Within r2SCAN, ordered Pd-for-Cu substitution (1 per 16 Cu sites) in Cu [Fm-3m] (neutral Cu15Pd cell, space group Im-3m) (remark: good to about 1 Å³) is found to have a volume difference from the pure host crystal per palladium atom of 4.0 Å³.
Within binary-encounter-Bethe (BEB) theory on G0W0 levels//ωB97X-D3(BJ), gaseous RuCpH(CO)2 (name: dicarbonyl(cyclopentadienyl)hydridoruthenium) (remark: not checked against measurements) is found to have a total cross section for ionization by electron impact at 70 eV of 23.9 Å², a total cross section for ionization by electron impact at 100 eV of 23.6 Å², a total cross section for ionization by electron impact at 200 eV of 19.2 Å², a total cross section for ionization by electron impact at 500 eV of 11.5 Å² and a total cross section for ionization by electron impact at 1000 eV of 7.06 Å².
Within rev-vdW-DF2, atomic P on the Al-terminated NiAl(100) surface (1.5 P atoms/nm², most stable site) is found to have a P vib. freq. (fixed host, min. of 3 modes) of 198 cm^-1, a P vibrational frequency (second highest of three modes, frozen lattice) of 199 cm^-1 and a highest of the three vibrational frequencies of P (host atoms fixed) of 229 cm^-1.
the reaction Al(hfac)(CH3)2* → Al(CH3)2* + hfac* on Al/Cu-terminated θ-CuAl2(101) (hfac: hexafluoroacetylacetonate) was studied in harmonic transition-state theory on r2SCAN+rVV10//rev-vdW-DF2 (remark: the same calculation in rev-vdW-DF2 missed its lab check on barriers; no saddle, and the path may rise further), where its log10 of the forward rate constant in s⁻¹ at 200 °C equals 5.8, its log10 of the forward rate constant in s⁻¹ at 300 °C equals 7.4, its log10 of the forward rate constant in s⁻¹ at 400 °C equals 8.5 and its log₁₀ of the surface reaction probability per collision from the gas phase at 300 °C equals 0.0.
Within DD-r2SCAN, the Ta-La pair (Ta_{Hf}–La_{Hf}) in ferroelectric orthorhombic HfO2 (ground-state configuration in each charge state) (remark: its two charges lie on unlike sites or axes; not checked against measurements) is found to have an ε(0/-) − Ev of 5.18 eV, a shift per unit pressure of the (0/-1) defect level measured from the valence band edge, ET − EV of 15 meV/GPa and a pressure dependence of the (0/-1) level depth below EC, d(EC − ET)/dP of -3 meV/GPa.
a C dangling bond (backed by three Si) with added F near the interface of SiO2 on 4H-SiC(11-20) (0.9 Å into the 4H-SiC from interface 2) was studied in HISS (remark: one site in one model; the site was built around H, so may be tight; a lower structure may be missing; the passivant doesn't stay bonded at the defect; the defect moves or rebonds away from this site; its rebonding leaves an atom further out short of a bond; its depth differs with its charge; not checked against measurements), where its fluorine binding energy referenced to the isolated atom in the n-type limit (Fermi energy at the CBM of 4H-SiC, positive if favorable) equals 3.74 eV.
Within r2SCAN with semicore states, an In atom (bonded to 6 O at 2.12 to 2.33 Å) in In-Ga-Zn oxide (amorphous, 2:1:2 metal atomic ratio) (no defects, quench #5) (remark: such values missed their lab check, which had only other elements; a learned potential made the glass) is found to have a ¹¹⁵In NMR quadrupolar coupling parameter C_Q of -220 MHz.
A Ga atom (bonded to 5 O; 3.97 Å from the defect) at an O vacancy holding one H (charge -1; as H on metal; the missing O was bonded to 2 Ga and 1 Zn; nearest metals Ga at 1.7 Å, Zn at 1.9 Å, Ga at 2.5 Å, Zn at 3.2 Å and Ga at 3.3 Å) in In-Ga-Zn oxide (amorphous, 1:3:6 metal atomic ratio) was studied in r2SCAN (remark: not checked against measurements; a learned potential made the glass; it may ionize in a larger cell; metals trap two of the electrons, and in HSE06 such forms are almost never as stable as charge +1; without the cell's charged background, about 0.2 eV higher per unit of positive charge; with the core hole its sign may differ), where its Ga 1s binding energy shift in the initial-state approximation, relative to the Ga mean in the pristine film equals -0.13 eV and its initial-state ΔBE(Ga 1s) vs. the same atom without the defect equals -0.04 eV.
Br in an interstitial position (Br_{i}) in tantalum nitride TaN [P-62m] (host N forced off its site and replaced there by Br, exposed to 1 bar HBr + 1 bar H2, compound formation suppressed) was studied in RPBE on rescaled r2SCAN geometries (remark: not checked against measurements; the small cell strains the interstitial, raising its energy), where its common logarithm of the equilibrium Br-to-host atom ratio in solid solution at 100 °C equals -135.0, its common logarithm of the equilibrium Br-to-host atom ratio in solid solution at 400 °C equals -77.4 and its common logarithm of the equilibrium Br-to-host atom ratio in solid solution at 800 °C equals -50.6.
Zn2SnO4 (P4122) with Zr on 3.12% of the Zn sites (7.7×10²⁰ cm⁻³) (periodic array of neutral dopants, site beside 6 O, at the undoped r2SCAN lattice, site symmetry 2, no spin-orbit coupling) was studied in LAK on r2SCAN geometries (remark: the same calculation in HSE06 missed its lab check; another form is close in energy, and other methods may prefer it), where its εF − εv equals 3.584 eV, its doping-induced increase in optical bandgap equals 1.312 eV, its electron effective mass from the plasma frequency equals 0.478 m0 and its bare free-carrier plasmon energy equals 2.11 eV.
a free-standing (011) slab of monoclinic (P21/c) Hf0.5Zr0.5O2 with 8 cation layers (alternating Hf and Zr planes, 1 O per surface per 38 Å² cell replaced by 2 Cl each) was studied in r2SCAN+rVV10 (remark: not checked against measurements), where its ⟨d_bond⟩ in cation layer 1 from the higher-E_vac face equals 2.175 Å, its ⟨d_bond⟩ in cation layer 2 from the higher-E_vac face equals 2.125 Å, its ⟨d_bond⟩ in cation layer 3 from the higher-E_vac face equals 2.132 Å, its ⟨d_bond⟩ in cation layer 4 from the higher-E_vac face equals 2.132 Å, its ⟨d_bond⟩ in cation layer 5 from the higher-E_vac face equals 2.132 Å and its ⟨d_bond⟩ in cation layer 6 from the higher-E_vac face equals 2.132 Å.
The Zr-Zn pair (Zr_{Al}–Zn_{Al}) in α-Al2O3 [R-3c] (charge +1, spin 1/2, about C1 symmetry, nucleus: O with 4 Al at 1.88 to 2.04 Å, 2.42 Å from the atom with the most spin) was studied in HSE06, where its isotropic ¹⁷O hyperfine constant A_iso equals -27.7 MHz, its ¹⁷O anisotropic hfi parameter (A∥ − a)/2 equals -32.6 MHz, its ¹⁷O quadrupole coupling constant equals -1.59 MHz, its quadrupole asymmetry parameter equals 0.69, its local spin population from Voronoi analysis equals 0.189 electrons and its atomic s spin population ρs (PAW sphere) equals 0.005 electrons.
a single F atom inserted into amorphous Ti42C17N41 (ensemble average over cells, no zero-point contribution) was studied in r2SCAN (remark: not checked against measurements; a cell of the glass isn't fully settled; the settled glass's own saddles weren't calculated, which makes the barrier unsure; for H in metallic glasses such barriers are mostly above the measured ones; a learned potential made the glass), where its overall activation barrier per atom for permeation from F2 in the gas phase equals -1.97 eV.
H2O(ads) → OH(ads) + H(ads) on Ru(10-15) with 2.2 nm⁻² of preadsorbed trimethylenemethane (1.35 nm² cell, tmm: trimethylenemethane) was studied in optB88-vdW//rev-vdW-DF2 (remark: the same calculation in rev-vdW-DF2 missed its lab check on clean surfaces' barriers; the layer has a lower arrangement that the search missed; counts from the reactant's rearranged layer; the search may have missed a lower arrangement of the layer; any barrier to entering the layer is left out), where its TS energy vs. gas-phase reactant equals 0.08 eV.
Within ωB97M-V/SMD//B3LYP-D4, aqueous-phase Si-N cleavage by HF + H3PO4 in Si(NH2)F2-NHSiH3 (SiN cluster model) (associative mechanism, 3 additional explicit waters, preformed etchant complex at 1 mol/L) (remark: this method missed its lab check) is found to have an E(adduct INT4) − E(separated reactants) of -99.8 kJ/mol, an electronic energy of the fifth transition state relative to the separated reactants (Si-O forms) of -100.4 kJ/mol, a ΔEel(INT5, adduct) vs. separated reactants of -172.5 kJ/mol, an electronic energy of the sixth transition state relative to the separated reactants (Si-N breaks and H transfer) of -113.7 kJ/mol and an electronic energy of the product complex relative to the isolated reactants of -170.0 kJ/mol.
Au in an interstitial position (Au_{i}) in ZrSiO4 [I4_1/amd] was studied in HSE06 (remark: this charge state isn't settled), where its shortest Au–Si bond length, q = -2 equals 2.27 Å and its shortest Au–Si bond length, q = -4 equals 2.36 Å.
Within optB88-vdW//rev-vdW-DF2, the reaction Ir(EtCp)(cod)* → Ir(cyclo[C(CHCH3)CHCHCHCH])(cod)* + H* on Ir(211) precovered with 7.7 CO per nm² (1.82 nm² cell, cod: 1,5-cyclooctadiene) (remark: the same calculation in rev-vdW-DF2 missed its lab check on clean surfaces' barriers) is found to have a forward activation barrier from the adsorbed reactant of 0.67 eV.
the transition state of the first step of aqueous silicon–nitrogen bond cleavage by HF in the silicon nitride model compound SiF3–NHSiF3 (3 further explicit waters, etchant at 1 mol/L, associative path; at this point: Si-F forms and 2 H transfers) was studied in B3LYP-D4/C-PCM, where its internuclear distance of the scissile Si–N bond to the leaving group equals 1.690 Å, its abs(ν_imag) equals 63 cm^-1, its r(Si–F, forming) equals 2.433 Å and its bond angle between the attacking and departing groups equals 80 deg.
Within ωB97M-V//ωB97X-D3(BJ), the gas-phase dissociative electron attachment e⁻ + SiF3(iPr-amd) → SiF3 + iPr-amd⁻ (iPr-amd: N,N'-diisopropylacetamidinato) (remark: not checked against measurements) is found to have a thermochemical threshold at 0 K of 2.97 eV.
Within r2SCAN, a Ga atom (with a share of the trapped electrons; neighbours O at 1.87, 1.91 and 1.94 Å; nearest metal Zn at 2.46 Å; 1.51 Å from the defect) at an O vacancy with one H 2.1 Å away (charge -1; as H on metal; the missing O was bonded to 1 Ga and 3 Zn; the metals nearest to the vacant site are Ga at 1.5 Å, Zn at 1.7 Å, Zn at 1.8 Å, Zn at 2.0 Å and Zn at 3.3 Å) in In-Ga-Zn oxide (amorphous, 1:1:2 metal atomic ratio) (remark: such values missed their lab check; a learned potential made the glass; it may ionize in a larger cell; metals trap two of the electrons, and in HSE06 such forms are almost never as stable as charge +1; the sign means little, as η is near 1) is found to have a quadrupole interaction constant C_Q of the ⁷¹Ga nucleus of -18.3 MHz and a η (EFG) of 0.96.
Within PBEsol, carbon-doped polar orthorhombic Hf0.5Zr0.5O2 (space group Pca2_1), C on 3.12% of anion sites, compensating V_O on 3.12% of O sites (fully relaxed, one Hf16Zr16C2O60 special quasirandom structure (SQS), single-domain, x_1 along the long axis and x_3 along P, with P referenced to fluorite) (remark: not checked against measurements) is found to have a d33 of -0.9 pm/V, a d31 of -1.0 pm/V, a d32 of -2.0 pm/V, a d15 of -0.3 pm/V, a d24 of 12.4 pm/V and a d33,f (clamped film, along c) of -1.94 pm/V.
Within optB88-vdW//rev-vdW-DF2, *Al(CH3)Cl2 → *Al(CH3)Cl + *Cl over Co(0001) (remark: this method puts whole depositions too far uphill; a bond is so stretched that an adsorbate may be little more than its pieces) is found to have an energy of reaction with all species adsorbed separately of -0.03 eV.
A Zn atom (with a share of the trapped electrons; neighbours O at 1.96 and 2.02 Å; H at 1.76 Å; nearest metal Zn at 2.51 Å; 1.71 Å from the defect) at an O vacancy with one H 2.7 Å away (charge -1; as H on metal; the missing O was bonded to 4 Zn; the metals nearest to the vacant site are Zn at 1.6 Å, Zn at 1.7 Å, Zn at 1.7 Å, Zn at 2.8 Å and Zn at 3.1 Å) in a-InZnO (In:Zn = 1:5) was studied in HSE06 on r2SCAN geometries (remark: such values missed their lab check; a learned potential made the glass; metals trap two of the electrons, and in HSE06 such forms are almost never as stable as charge +1), where its C_Q(⁶⁷Zn) equals 11.1 MHz and its η (EFG) equals 0.77.
Within r2SCAN, a Zn atom (bonded to 4 O; 3.35 Å from the defect) at an O vacancy (charge 0; the missing O was bonded to 3 In and 1 Zn; nearest metals In at 2.0 Å, In at 2.2 Å, In at 2.5 Å, Zn at 3.3 Å and In at 3.5 Å) in amorphous In-Zn oxide (In:Zn = 5:1) (remark: such values missed their lab check; a learned potential made the glass; it may ionize in a larger cell) is found to have a C_Q(⁶⁷Zn) of 35.9 MHz and a η (EFG) of 0.42.
A neutral Sc atom on Al's site in bare AlN(0001)-2×2 surface with Al adatoms (1.00 nm² surface cell) was studied in ωB97M-V//r2SCAN+rVV10 (remark: r2SCAN+rVV10 missed its lab check), where its segregation energy E(threefold top-layer site) − E(atomic layer 5) equals -1.72 eV and its seg. energy (5th → 3rd atomic plane, negative if the 3rd is preferred) equals 0.01 eV.
Within HSE06 on r2SCAN geometries, an O atom (bonded to 2 In and 2 Ga; 2.49 Å from the defect) at interstitial H (charge +1; as a hydroxyl; nearest metals Ga at 2.3 Å, In at 2.6 Å, In at 2.6 Å, Ga at 2.7 Å and Ga at 2.7 Å) in a-InGaO (In:Ga = 1:2) (remark: such values missed their lab check; a learned potential made the glass) is found to have a ¹⁷O quadrupolar coupling constant C_Q of 1.06 MHz.
Within optB88-vdW//rev-vdW-DF2, the surface reaction WOF4_ad → WOF3_ad + F_ad on Si-terminated WSi2(112) (tetragonal phase) in the presence of 6.4 coadsorbed Cl per nm² (surface cell area 1.24 nm²) (remark: the same calculation in rev-vdW-DF2 missed its lab check on clean surfaces' barriers; the layer has a lower arrangement that the search missed; the surface itself rearranges; may include a further rebuilding of the surface; it binds differently on the clean surface; the clean surface's value is doubtful) is found to have a transition-state energy relative to that on the clean surface, both referenced to the gas phase of 0.69 eV.
Within transition-state theory on PBEsol with r2SCAN+rVV10's prefactor, a single tin adatom at a close-packed step of Ag(100) (remark: the same calculation in r2SCAN+rVV10 missed its lab check on barriers; the prefactor is assumed, and may be tenfold off) is found to have a single-path rate of adatom descent at the step via atomic exchange at 25 °C of 970000 s⁻¹, a single-path rate of adatom descent at the step via atomic exchange at 100 °C of 1.8e+07 s⁻¹, a single-path rate of adatom descent at the step via atomic exchange at 250 °C of 5.3e+08 s⁻¹ and a single-path rate of adatom descent at the step via atomic exchange at 400 °C of 3.4e+09 s⁻¹.
A Zn atom (bonded to 4 O; 3.59 Å from the defect) at interstitial H (charge -1; as a hydroxyl; nearest metals Zn at 2.4 Å, Zn at 2.5 Å, Zn at 2.6 Å, Zn at 2.6 Å and Ga at 3.2 Å) in a-GaZnO (Ga:Zn = 1:2) was studied in r2SCAN (remark: not checked against measurements; a learned potential made the glass; metals trap two of the electrons, and in HSE06 such forms are almost never as stable as charge +1; includes a lasting rearrangement of the glass; without the cell's charged background, about 0.2 eV higher per unit of positive charge; with the core hole its sign may differ), where its Zn 1s binding energy shift in the initial-state approximation, relative to the Zn mean in the pristine film equals 0.63 eV and its initial-state ΔBE(Zn 1s) vs. the same atom without the defect equals 0.05 eV.
The Sc-O pair (Sc_{Si}–O_{C}) in 4H-SiC [P6_3mc] (4H polytype, charge 0, spin 1/2, on the hexagonal site of C and the quasi-cubic site of Si, about C1 symmetry, nucleus: O with 2 Si at 1.73 Å and 1 Sc at 2.05 Å, part of the defect, 2.54 Å from the atom with the most spin) was studied in PBEsol on HSE06 geometries, where its isotropic ¹⁷O hyperfine constant A_iso equals -95.7 MHz, its ¹⁷O anisotropic hfi parameter (A∥ − a)/2 equals -9.78 MHz, its ¹⁷O quadrupole coupling constant equals -4.90 MHz and its local spin population from Voronoi analysis equals 0.095 electrons.
The Ti-B pair (Ti_{Hf}–B_{Si}) in zircon-type HfSiO4 (charge -1, C2v symmetry, local vibrational mode: the highest of 4, in a phonon gap) was studied in PBEsol at r2SCAN's lattice (remark: its lab check passed, but had no case like this), where its harmonic frequency ω equals 829 cm^-1.
Within r2SCAN, Si in an interstitial position (Si_{i}) in inverse spinel Zn2SnO4 [P4_122] (remark: the guest may have taken a host atom's site) is found to have a silicon Bader net charge at a total defect charge of +4 of 3.30 e.